DFT results

Within detailed balance with unit sticking on rev-vdW-DF2, SiI₂* on Si-terminated C54-TiSi₂(111) (remark: this method missed its lab check on binding energies; some starts fell apart, so it may be short-lived) is found to have a log10 of the desorption rate constant in s⁻¹ at 200 °C of -5.4, a log10 of the desorption rate constant in s⁻¹ at 300 °C of -1.5 and a log10 of the desorption rate constant in s⁻¹ at 400 °C of 1.2.
A Ga atom (bonded to 4 O; 3.80 Å from the defect) at interstitial H (charge -1; as H on metal; nearest metals Ga at 1.7 Å, Ga at 1.8 Å, Ga at 2.6 Å, Ga at 3.2 Å and Ga at 3.4 Å) in a-Ga₂O₃ was studied in r²SCAN (remark: not checked against measurements; a learned potential made the glass; usually not the lowest form at this charge; without the cell's charged background, about 0.2 eV higher per unit of positive charge; with the core hole its sign may differ), where its ΔE_B(Ga 1s, initial state) with respect to the pristine-film Ga average equals 0.04 eV and its initial-state Ga 1s core-level binding energy shift relative to the same atom in the defect-free structure equals -0.24 eV.
Within PBE0-D3(BJ)//ωB97X-D3(BJ), gaseous Zn(CH2tBu)Cl (name: chloro(neopentyl)zinc) (remark: not checked against measurements) is found to have an IE_ad of 9.11 eV, an electron affinity E(optimized neutral) − E(optimized anion) of 0.28 eV and a first VDE of the corresponding monoanion of 1.26 eV.
Within HSE06-D3(BJ) on r²SCAN+rVV10 geometries, an antiparallel PtSe₂-on-HfSe₂ bilayer along the AbC AcB → AbC BaC sliding path (sites lettered from the bottom, anions in capitals, strained to a common lattice) (remark: not checked against measurements) is found to have a change in the electrostatic potential step (top vacuum minus bottom vacuum) of -123.3 mV and a switchable 2D polarisation (half the magnitude of the change in vertical dipole per unit area) of 0.546 pC/m.
Within HSE06 (partly with r²SCAN force constants) + T-matrix and Boltzmann transport, a Sn dopant on a Ge site in zincblende Ge₀.₅Si₀.₅ in F4̄3m (ordered model, neutral, 1e20 defects/cm³, 300 K, relaxation-time approximation) (remark: the same calculation in r2SCAN missed its lab check; the real, disordered material conducts heat much less well) is found to have a phonon frequency at 50% cumulative lattice thermal conductivity of 1.7 THz and a mean free path below which phonons carry 50% of the heat of 890 nm.
a stack of amorphous Al2O3 on bixbyite In2O3(001) (interface 2) was studied in r²SCAN (remark: one small model of the interface; the same calculation in HSE06 missed its lab check), where its valence band offset (VBM of bixbyite In2O3 less that of amorphous Al2O3) equals -0.56 eV and its conduction band offset (CBM of amorphous Al2O3 less that of bixbyite In2O3) equals 3.26 eV.
gaseous n-C3F7 (name: heptafluoropropyl radical) was studied in ωB97X-D3(BJ), where its length of the shortest C-F bond equals 1.318 Å, its maximum bond length d_max(C–F) equals 1.347 Å, its shortest C–C bond equals 1.521 Å and its largest bonded C–C distance equals 1.557 Å.
Within detailed balance with unit sticking on r²SCAN+rVV10//rev-vdW-DF2, HF/CoAl(110) with mixed Al/Co termination (remark: the same calculation in rev-vdW-DF2 missed its lab check on binding energies; the slab's lower magnetic state isn't used) is found to have a log10 of the desorption rate constant in s⁻¹ at 200 °C of 11.4, a log10 of the desorption rate constant in s⁻¹ at 300 °C of 11.7 and a log10 of the desorption rate constant in s⁻¹ at 400 °C of 12.0.
An O atom (bonded to 1 In, 2 Ga and 1 Zn; 2.05 Å from the defect) at interstitial H (charge -1; as a hydroxyl; nearest metals Ga at 2.4 Å, Zn at 2.6 Å, Ga at 2.6 Å, Ga at 2.6 Å and In at 2.9 Å) in amorphous 2:1:1 indium-gallium-zinc oxide was studied in LAK on r²SCAN geometries (remark: such values missed their lab check; a learned potential made the glass; the structure isn't a minimum in HSE06; metals trap two of the electrons, and in HSE06 such forms are almost never as stable as charge +1; includes a lasting rearrangement of the glass; the sign means little, as η is near 1), where its ¹⁷O NMR quadrupolar coupling parameter C_Q equals 2.01 MHz.
The reaction Hf* + 4 F* + 2 Hhfac(g) → Hf vacancy + HfF2(hfac)2(g) + 2 HF(g) at a top Hf atom (originally bonded to already come out onto the surface, 6.3 Å from its site, and has 6 F) on F-covered monoclinic HfO₂(1̄11), 18.3 F atoms/nm² (in a rebuilt form of the surface, 1.31 nm² cell) was studied in HSE06-D3(BJ)//r²SCAN+rVV10 (remark: r2SCAN+rVV10 missed its lab check on which materials etch; the surface has many rebuilt forms, and lower ones may exist; the surface is metastable, as it has a lower form), where its energy of the overall reaction per atom removed equals 2.20 eV.
Within r²SCAN+rVV10, TiF4 adsorbed on α-cristobalite SiO2(101) with 2.4 OSiMe3 and 2.4 OH per nm² (coverage 0.61 per nm², intact) (remark: distant slab atoms move, so it may depend on the cell's size; one of several forms of this termination) is found to have a shortest Ti(adsorbate)-O(surface) bond length of 2.25 Å, a shortest H···F hydrogen-bond distance (surface O-H donor) of 2.00 Å and a largest change in Ti-F bond length on adsorption of 0.037 Å.
The reaction MoOF4 → MoOF3* + F* on a-Si₃N₄ with 4.3 NH₂/nm² and 4.3 NH/nm² (1.16 nm² cell) was studied in HSE06-D3(BJ)//r²SCAN+rVV10 (remark: not checked against measurements; its edge-sharing tetrahedra may be unusually reactive; one patch of a glass that a learned potential made; other bonds change too; the slab has a lower form), where its reaction energy to the adsorbed products, relative to the separated reactants equals -2.13 eV.
oxygen-vacancy–nitrogen complex near the amorphous SiO₂/amorphous InGaZnO₄ interface (model no. 2) (3.2 Å into the amorphous InGaZnO4 from interface 1) was studied in HISS (remark: one site in one model; the same calculation in HSE06 missed its lab check), where its defect level (+1/-1) above E_V of a-InGaZnO₄ equals 1.68 eV.
interstitial O in a stack of amorphous Ta2O5 between TiN(001) electrodes with 5.2 more O per nm² (2.3 Å inside the electrode from interface 1, 8.6×10¹³ per cm²) was studied in LAK (remark: one site in one model; the defect moves or rebonds away from this site), where its Q_Bader(O) equals -1.44 e.
Within r²SCAN-D4//ωB97X-D3(BJ), gaseous MoCl2(NCMe)2⁻ (quartet, anion of: bis(acetonitrile)dichloromolybdenum) (remark: the doublet is spin-contaminated, so the true gap may differ much; a ground state's spin is unsure; the ion is at best metastable) is found to have an electronic energy difference E(doublet) − E(quartet) of -0.25 eV.
Within HSE06 + Boltzmann transport with a constant relaxation time, Ni₂Ga₃ in P3̄m1 (r2SCAN structure) (remark: the same calculation in r2SCAN missed its lab check on Hall coefficients for a constant mean free path) is found to have an ordinary Hall coefficient R_0 at 295 K in a weak field parallel to a (negative for electron-like carriers) of 2.16 ×10⁻¹⁰ m³/C, a low-field ordinary Hall coefficient R_H at 295 K for B ∥ c of 3.35 ×10⁻¹⁰ m³/C and a direction-averaged ordinary low-field Hall coefficient R_H at 295 K (negative for electrons) of 2.55 ×10⁻¹⁰ m³/C.
The band of the twist of CH2 bonded to C and Si (mixed with the rock of CH3 bonded to C; the lower in wavenumber of 2 such; one mode per cell) at the reacting site after the step Si-H* + Si(nPr)(OMe)3 → Si-Si(nPr)(OMe)2* + MeOH on H-terminated Si(100)-(2×1) (one H per dimer atom) (1.2 nm² cell) was studied in r²SCAN+rVV10 (remark: not checked against measurements; this method's intensities are noisy on Si and Ge, and weak ones by twofold or more; the product may have lower forms), where its surface-normal component of the infrared intensity per cell equals 5.2 km/mol.
Within r²SCAN+rVV10, rutile TiO2 with 2 Er for Ti and 1 O vacancy in 16 formula units (lowest arrangement found, stress-free, space group P1, the ideal rutile cell's axes a ≤ b) (remark: this method missed its lab check; the rutile cell can't hold a distortion that may lower it; the cell is polar, so this may be a frozen ferroelectric's response; undoped rutile TiO2 comes out much too soft) is found to have a soft-mode frequency ω_s in the a direction of 63 cm^-1, a soft-mode wavenumber along b of 57 cm^-1, an ω_soft (E ∥ c) of 57 cm^-1, a relative contribution of the soft mode to the lattice dielectric constant along a of 0.14, a fraction of the b-axis ionic permittivity due to the soft mode of 0.14 and a proportion of the ionic dielectric response along c arising from the soft phonon of 0.40.
HF-induced Ge-H cleavage in GeH(GeH₃)F-H (Ge cluster model, aqueous) (3 further explicit waters, etchant at 1 mol/L, associative path) was studied in LC-ωPBE-D3(BJ)/SMD//B3LYP-D4 (remark: this method missed its lab check; in ωB97M-V/SMD it lies below a neighboring minimum, so is no barrier from that side), where its ΔG‡(TS1) relative to separated reactants (Ge–F formation + 2 H transfers, 25 °C) equals 41.7 kJ mol⁻¹.
Within HSE06 ΔSCF on r²SCAN+rVV10 geometries, a surface Ga atom (bonded to 4 O, and to S of the adsorbate; 1.7 Å below the adsorbate-free surface's top heavy atom) beside intact adsorbed H2S on clean amorphous InGaZnO₄ surface (coverage 0.86 per nm²) (remark: its lab check passed, but had no case like this; one small patch, and a learned potential made the glass; at best metastable, as a reacted form is lower) is found to have an E_B(Ga 2p3/2) − E_B(substrate Ga 2p3/2) of -0.16 eV.
Within transition-state theory on rev-vdW-DF2//r²SCAN+rVV10 (no better than guessing on published processes), the initial uptake of bis(cyclopentadienyl)dimethylhafnium after the inhibitor (dimethylamino)trimethylsilane (100 Pa; a full layer wherever it stays) on clean W(110) vs. a-Si₃N₄ bearing 4.3 NH₂/nm² and 4.3 NH/nm² (precursor at 10 Pa) (remark: this method missed its lab check on sticking probabilities; first steps on ideal surfaces, not a film's selectivity; one patch of a glass that a learned potential made; the limits are for a further step that takes 1 s or no time; the slab has a lower form; this approach missed its lab check on selectivity; uptake on W(110) is rough) is found to have a lower estimate of log10 of the relative uptake rate, W(110) vs. Si₃N₄, at T = 350 °C of -11.3 and a maximum log10 ratio of uptake rates, W(110) over Si₃N₄, at 350 °C (upper bound) of -9.1.
Interstitial F in TaC in Fm3̄m (F takes a site of C and pushes that atom out, under 1 bar of F2, if no compound forms) was studied in r²SCAN (remark: not checked against measurements), where its log10 of the fluorine solubility (atoms per host atom) at 100 °C equals -38.1, its log10 of the fluorine solubility (atoms per host atom) at 400 °C equals -22.5 and its log10 of the fluorine solubility (atoms per host atom) at 800 °C equals -15.2.
The reaction O-[C4H12NSi]* + Hf(NMe2)4 → O-Hf(NMe2)3* + [C4H12NSi]NMe2 (Hf(NMe2)4 = tetrakis(dimethylamido)hafnium) at a full inhibitor layer of bis(dimethylamino)dimethylsilane (bound by SiMe2(NMe2)2 + H* → SiC4H12N* + C2H7N; 3.1 per nm²), less one molecule per cell, on amorphous Ta₂O₅ surface with an OH density of 4.7 nm⁻² (1.27 nm² cell, gas at 10 Pa) was studied in transition-state theory on rev-vdW-DF2//r²SCAN+rVV10 (remark: not checked against measurements; from a constrained structure, not a true saddle; one patch of a glass that a learned potential made; other bonds change too; the slab has a lower form; the true top may be higher; with estimated vibrations), where its log10 of the forward rate constant from the adsorbed state (s⁻¹) at 250 °C equals -6.6.
one F atom replacing one O atom in amorphous In-Ga-Zn oxide (In:Ga:Zn atomic ratio 1:1:2) (at an O site originally bonded to Zn at 1.94 Å, Zn at 2.00 Å, In at 2.12 Å, Ga at 2.14 Å) was studied in r²SCAN (remark: a learned potential made the glass; not checked against measurements; one site in one model; includes a lasting rearrangement of the glass; in a larger cell the conduction band may take its electrons), where its (+1/-1) CTL below the CBM equals -0.75 eV.
A B dopant on a Ge site in α-quartz GeO₂ (charge +1, spin 1, about C1 symmetry, nucleus: B with 4 O at 1.38 to 1.56 Å, part of the defect, 1.56 Å from the atom with the most spin) was studied in r²SCAN on HSE06 geometries (remark: a lower, rearranged state exists), where its C_Q(¹¹B) equals -1.26 MHz and its integrated spin magnetization in the atom's Voronoi volume equals -0.036 electrons.
Within optB88-vdW//rev-vdW-DF2, the reaction Ru(PhEt)(chd)* → Ru(cyclo[CH2CHCHCHCHCH])(PhEt)* + H* on Ru(0001) precovered with 1.3 PhEt per nm² (1.59 nm² cell, PhEt: ethylbenzene, chd: 1,3-cyclohexadiene) (remark: the same calculation in rev-vdW-DF2 missed its lab check on clean surfaces' barriers) is found to have an E_a from the adsorbed reactant of 0.67 eV and a transition-state destabilisation relative to the clean surface, both energies referenced to the gas (positive = less stable) of 0.10 eV.
Within RPBE//rev-vdW-DF2, the reaction Mo(PhEt)2* → Mo(cyclo[C(CHCH3)CHCHCHCHCH])(PhEt)* + H* on Mo(110) precovered with 4.6 NH per nm² (1.75 nm² cell, PhEt: ethylbenzene) (remark: any barrier to entering the layer is left out) is found to have a TS energy vs. gas-phase reactant of 1.63 eV.
Within r²SCAN+rVV10 on rescaled rev-vdW-DF2 geometries, O out-diffusion at the Al-terminated θ-CuAl₂(001) surface (the most weakly bound atom of an adsorbed layer of 9.6 O atoms/nm² (7 per cell), with the others left on the surface, from its most stable site up to 2.15 Å deep to that on the surface) (remark: not checked against measurements; the layer reconstructs the surface, and other reconstructions may be lower; a host atom moved far off its site; a whole plane shifted sideways, so it may depend on the slab's size) is found to have a zero-point-exclusive overall barrier height of 0.89 eV.
Within DLPNO-CCSD(T)/CBS//B3LYP-D4 plus ωB97M-V/SMD solvation, the formation of GeCl(OH)₂(SiH₃) and SiH₃Cl from Cl₂ and Ge(OH)₂(SiH₃)₂ in aqueous solution (undissociated molecules at 1 mol/L in pure water, no explicit solvent) (remark: checked against only a few measurements) is found to have a change in Gibbs energy on reaction at 25 °C of -348.5 kJ mol⁻¹.
Within r²SCAN, an O atom (bonded to 1 Ga and 3 Zn; 3.29 Å from the defect) at interstitial H (charge -1; as a hydroxyl; nearest metals Zn at 2.4 Å, Zn at 2.4 Å, Zn at 2.4 Å, Ga at 2.9 Å and Zn at 2.9 Å) in non-crystalline Ga-Zn oxide of metal composition Ga:Zn = 1:5 (remark: such values missed their lab check; a learned potential made the glass; metals trap two of the electrons, and in HSE06 such forms are almost never as stable as charge +1) is found to have a ¹⁷O NMR quadrupolar coupling parameter C_Q of -1.97 MHz and a quadrupole asymmetry parameter η of 0.89.
polar o-Hf₀.₅Zr₀.₅O₂ with 6.25% of the cations replaced by Y and 1.56% of the O sites left vacant as compensation ((111) film at -2% biaxial strain, one quasi-random Hf15Zr15Y2O63 cell, uniform polarization reversal with the polar and spacer layers swapping roles) was studied in HSE06 on r²SCAN+rVV10 geometries, where its calculated band gap E_g (at the transition state) equals 5.16 eV.
Within ωB97M-V/SMD//B3LYP-D4 with no outer waters, aqueous [Ta(NH2O)(OH)4(H2O)] (distorted pentagonal bipyramidal, singlet, ligand bound by 1 O on N and 1 amine N; ligand, in any protonation state: hydroxylamine) is found to have a partial charge on Ta from IAO population analysis of 1.91 e, a total IAO charge on coordinated NH₂O of -0.27 e, an average intrinsic atomic orbital (IAO) charge per OH ligand of -0.45 e, an IAO charge on the water ligand of 0.17 e and a maximum hydrogen IAO charge of 0.436 e.